First-principles data

Formula & Symmetry & Case & Functional & Result \\
\hline
ZnCd$_{2}$Hg$_{3}$S$_{3}$Te$_{3}$ & #8 & (001) biaxial strain, ε = +0.5% & PET-OMat-S (machine-learned potential) & energy relative to the unstrained cell 0.360 meV/atom; mean in-plane stress, positive in tension 0.378 GPa \\
Mg2Pd3O8 & P63mc & - & PBEsol & lattice constant a 6.054 Å; lattice constant c 9.043 Å; density 5.738 g/cm³; mean distance to the nearest neighbour 1.981 Å; shortest distance from Pd to its first shell of neighbours 1.977 Å; longest distance from Pd to its first shell of neighbours 2.028 Å \\